DFT results

With r²SCAN with spin–orbit coupling, we obtain for ordered Rb₀.₇₅Li₀.₂₅Pb (Cmcm) a r2SCAN gap with the coupling of 0.61 eV.
Calculations on (NO2)BF4 (P21/c) with r²SCAN with spin–orbit coupling yield a r2SCAN gap with the coupling of 4.16 eV.
With r²SCAN with spin–orbit coupling, we obtain for C₁₂H₁₇Cl₂N₂O₃Re (P1) a r2SCAN gap with the coupling of 1.41 eV.
With r²SCAN with spin–orbit coupling, we obtain for RbTl₂SF (P2₁/m) a r2SCAN gap with the coupling of 1.54 eV.
With r²SCAN with spin–orbit coupling, we obtain for KScP₂Se₇ (C2) a r2SCAN gap with the coupling of 1.65 eV.
With r²SCAN with spin–orbit coupling, we obtain for Cs₃AsO₄ (Pnma) a r2SCAN gap with the coupling of 4.19 eV.
Calculations on Na₃SbO₃ (I4̄3m) with r²SCAN with spin–orbit coupling yield a r2SCAN gap with the coupling of 3.36 eV.
With r²SCAN with spin–orbit coupling, we obtain for C₉H₁₃ClN₂O₆ (P2₁) a r2SCAN gap with the coupling of 2.89 eV.
With r²SCAN with spin–orbit coupling, we obtain for YCu₃Te₃ (yttrium copper telluride) (R3̄) a r2SCAN gap with the coupling of 0.68 eV. Measurements on YCu3Te3 (trigonal, P-3) find a band gap of 0.72 eV (thermal gap from conductivity).
With r²SCAN with spin–orbit coupling, we obtain for CePa2O7 (R-3m) a r2SCAN gap with the coupling of 1.50 eV.
With r²SCAN with spin–orbit coupling, we obtain for Rb4GeSiSe6 (Cm) a r2SCAN gap with the coupling of 1.98 eV.
Calculations on GeS₂ (P4₂/nmc) with r²SCAN with spin–orbit coupling yield a r2SCAN gap with the coupling of 1.54 eV. Measurements on GeS2 (phase not stated) find a band gap of 3.4 eV.
With r²SCAN with spin–orbit coupling, we obtain for SrLaAuTe₂S (Cmcm) a r2SCAN gap with the coupling of 0.95 eV.
With r²SCAN with spin–orbit coupling, we obtain for C₆H₁₀O₂S (Pnma) a r2SCAN gap with the coupling of 4.85 eV.
With r²SCAN with spin–orbit coupling, we obtain for AsSeCl (P3m1) a r2SCAN gap with the coupling of 1.23 eV.
Calculations on ordered Cu₃Ta₀.₆Nb₀.₄S₄ (P4̄2m) with r²SCAN with spin–orbit coupling yield a r2SCAN gap with the coupling of 1.84 eV.
Calculations on C₈H₈O₃ (Cc) with r²SCAN with spin–orbit coupling yield a r2SCAN gap with the coupling of 3.44 eV.
Calculations on C₈H₁₁N₄NaO₈ (P1̄) with r²SCAN with spin–orbit coupling yield a r2SCAN gap with the coupling of 3.03 eV.
With r²SCAN with spin–orbit coupling, we obtain for K₄Zn₃SnF₁₂ (potassium zinc tin fluoride) (Im3̄m) a r2SCAN gap with the coupling of 3.58 eV.
Calculations on BaAuSbTe₃ (P2₁/m) with r²SCAN with spin–orbit coupling yield a r2SCAN gap with the coupling of 0.33 eV.
Calculations on Ba3P2Se8 (P-3m1) with r²SCAN with spin–orbit coupling yield a r2SCAN gap with the coupling of 0.98 eV.
Calculations on brownmillerite Sr₂In₂O₅ with r²SCAN with spin–orbit coupling yield a r2SCAN gap with the coupling of 1.46 eV.
With r²SCAN with spin–orbit coupling, we obtain for C22H14Cl2F4N6O2Zn (C2) a r2SCAN gap with the coupling of 2.48 eV.
Calculations on CaSc₂Te₄ (calcium scandium telluride) (Imma) with r²SCAN with spin–orbit coupling yield a r2SCAN gap with the coupling of 0.21 eV.